r2SCAN run on Zr48IrSi15 (space group P1) finished: magnetic moment per atom = 0.00 μ_B/atom
r2SCAN run on BaGd2NiO5 (space group Immm) finished: magnetic moment per atom = 0.00 μ_B/atom
r2SCAN+rVV10 run on brownmillerite In2Sr2O5 finished: magnetic moment per atom = 0.00 μ_B/atom
HSE06 run on HgCuAgGeTe4 (space group I-4) finished: magnetic moment per atom = 0.00 μ_B/atom